{"formula": "InGaZnO₄ in the amorphous phase", "case": "O atom (bonded to 1 In and 2 Ga; 2.46 Å from the defect) at an O vacancy holding one H (charge +1; as H on metal; the missing O was bonded to 3 In and 1 Ga; nearest metals In at 2.2 Å, Ga at 2.3 Å, In at 2.3 Å, In at 2.7 Å and Ga at 3.6 Å)", "xc": "r2SCAN", "remark": "not checked against measurements; a learned potential made the glass; without the cell's charged background, about 0.2 eV higher per unit of positive charge; with the core hole its sign may differ", "initial-state O 1s core-level binding energy shift relative to the O average in the defect-free film [eV]": -0.13, "ΔE_B(O 1s, initial state) with respect to the same site in the defect-free cell [eV]": 0.11}